Crystal  Symmetry  Case  Functional  Remark  Result
cubic AgBa2As  Fm-3m, cubic  -  DFT-r2SCAN  -  orientationally averaged effective hole mass (harmonic average) 0.285 m0
trigonal WMoNaK3O8  P3m1, trigonal  +1% uniaxial deformation along [11-20]  DFT-PBEsol  doubtful: the cells may differ in a second way, such as a distortion that only some of them made, so their differences needn't come from the stated change  energy difference ΔE with respect to the unstrained lattice -0.066 meV atom⁻¹; stress along the uniaxial loading direction (positive for tension) 0.082 GPa
rhombohedral Cd3ZnRhSc  R3m, rhombohedral  -  mBEEF  -  average volume per atom 18 Å^3/atom
RbGaSbH  P3m1  -  r2SCAN+D3(BJ)  doubtful  one-third of the trace of the high-frequency dielectric tensor 8.020; isotropically averaged refractive index n(λ → ∞) 2.832
tetragonal InBa2  I4/mcm, tetragonal  -  PET-MAD-S 1.6 (machine-learned potential)  -  G_Hill 8.98 GPa; Young's modulus (Voigt–Reuss–Hill average) 22.57 GPa; elastic stiffness c11 27.62 GPa; elastic stiffness c12 15.61 GPa; elastic stiffness c13 8.66 GPa; elastic stiffness c33 21.30 GPa
tetragonal Zr4C5  I4/m, tetragonal  cell parameters taken from Ti4C5  MACE-MPA-0 (machine-learned potential)  without LO-TO splitting  top zone-centre optical mode 721 cm^-1
cubic AlZnCuTi  F-43m, cubic  -  OFR2  -  average volume per atom 14 Å^3/atom
tetragonal Fe2La2O3S2  I4/mmm, tetragonal  -  DFT-HSE06  doubtful  computed band gap 1.7 eV
tetragonal RuTiHfN3  I4mm, tetragonal  -  r2SCAN+SOC  -  E_form -1.2 eV atom⁻¹
trigonal AuLaSbH  P3m1, trigonal  -  DFT-HSE06  -  computed band gap 0.5 eV
MgRhZn  Imma  -  DFT-r2SCAN  -  volumetric mass density 6.835 g/cc; ⟨dNN⟩ 2.604 Å; unit-cell edge length a 4.914 Å; b 5.622 Å; c 6.775 Å; avg. NN distance at the Rh site (12 neighbors) 2.774 Å
tetragonal InSn2Au  I4/mmm, tetragonal  -  DFT-PBEsol  -  E_form 0.0 eV atom⁻¹
tetragonal CuAg2SiS4  I-4, tetragonal  -  DFT (LDA)  -  computed band gap 0.0 eV
hexagonal LaSF  P63/mmc, hexagonal  -  AM05  -  relative energy E_rel (reference: P4/nmm structure) 39.70 meV atom⁻¹
orthorhombic AuKS  Cmcm, orthorhombic  -  DD-RSH-CAM  -  computed direct band gap 4.099 eV
monoclinic Al7Ni  C2/m, monoclinic  -  TM  -  computed band gap 0.0 eV
CaScCuTe3  P21/m  -  DFT-r2SCAN  -  min. optical phonon freq. at Γ (imag. as negative) 40.19 cm^-1; orientation-averaged phonon thermal conductivity at room temperature 1.851 W m-1 K-1; average lattice thermal conductivity of the isotopically pure crystal at room temperature 1.860 W m-1 K-1
orthorhombic PbCdCu2S2Se2  Fmm2, orthorhombic  -  DFT-r2SCAN  -  DOS within ~0.2 eV of EF 0.225 states/eV per atom
Co4Al3Sn  P4/mmm  -  DFT-PBEsol  -  E_form -0.4 eV atom⁻¹
tetragonal Cu2AgNi  I-4m2, tetragonal  -  vdW-DF  -  average volume per atom 14 Å^3/atom
In2AlGaAs2Sb2  Pm  on the lattice of In2AlGaP2Sb2  DFT-r2SCAN  -  ⟨dNN⟩ 2.532 Å; avg. NN distance at the As site (4 neighbors) 2.546 Å
cubic AlNiFeTi  F-43m, cubic  ε_biax = +1.5% in the (001) plane  DFT-r2SCAN  -  DOS within ~0.2 eV of EF 0.354 states/eV per atom; Fermi-surface average of vF 3.651 10⁵ m/s; near-EF spin polarization 88.93 %; largest local spin magnetic moment μ_spin 1.232 Bohr magnetons; energy difference ΔE with respect to the unstrained lattice 4.742 meV atom⁻¹; mean in-plane normal stress in the tension-positive convention 4.146 GPa
Mg2Cd3S4Se  R3m  -  MACE-MPA-0 (machine-learned potential)  -  min. optical phonon freq. at Γ (imag. as negative) 25.58 cm^-1
Hf2PbC  P63/mmc  -  SOGGA  -  DOS within ~0.2 eV of EF 0.382 states/eV per atom